DFT results

monoclinic ZrO₂, Al_Zr-v_O complex, charge 0, spin 1/2, on the O site with 3 Zr at a mean 2.09 Å, about C1 symmetry, nucleus: Zr with 6 O at 2.04 to 2.26 Å, with the most spin
functional: PBEsol on HSE06 geometries
remark: not checked against measurements
quadrupole coupling eQVzz/h of ⁹¹Zr: -51.5 MHz

HfZrO₄ (Pc), Al_Hf-Ti_Hf complex, polar orthorhombic phase, Hf and Zr in alternate (001) planes, charge -2, spin 1/2, about C1 symmetry, nucleus: Zr with 7 O at 2.05 to 2.24 Å, 3.39 Å from the atom with the most spin
functional: DD-PBE0 on HSE06 geometries
remark: not checked against measurements
quadrupole coupling eQVzz/h of ⁹¹Zr: 15.7 MHz